Formula; Space group; Case; Method; E_strain [meV atom⁻¹]; Mean in-plane stress σ_∥ (positive = tensile) [GPa]
tetragonal Al2MgSe4; I-42m, tetragonal; biaxially strained by -1.5% in the (001) plane; LDA; 3.088; -1.344
MgZnSSe; R3m; +3% biaxial strain in the (10-10) plane, other dimensions held; r2SCAN; 17.27; 3.803